DFT results

r²SCAN gives Sc20Si12C (P2/m) an atomic volume of 19.1 Å3/atom.
r²SCAN+U gives FeGeF4 (Pmn21) a slope of Eg versus pressure of -0.6 meV/GPa, a calculated band gap volume deformation potential of 0.01 eV, a calculated hydrostatic deformation potential of the lowest direct gap (dE/d ln V) of -0.40 eV, a slope of ln(magnetic moment) vs. ln(volume) of 0.00 and a bulk modulus of elasticity of 25.0 GPa.
r²SCAN+rVV10 shifted to the HSE06 gap gives orthorhombic Cs₂ZnZrS₄ (Fddd) a zero-frequency electronic refractive index of 2.02, an optical dielectric constant of 4.09, an optical constant n at 589 nm of 2.10, a Δn(λ → ∞) of 0.121, a Δn(589 nm) of 0.142 and an Abbe number Vd of 18.
r²SCAN gives tetragonal Ba₂Ag₃AlSn₄ (P4̄m2) an unscreened Drude plasma energy of 4.34 eV, a minimum unscreened plasma energy over polarizations of 2.18 eV, a lowest plasmon excitation energy of 11.32 eV, a solar absorptance αs (opaque) of 45 %, a T_lum (film thickness 10 nm) of 26 % and a width of the hyperbolic region of 0.05 eV.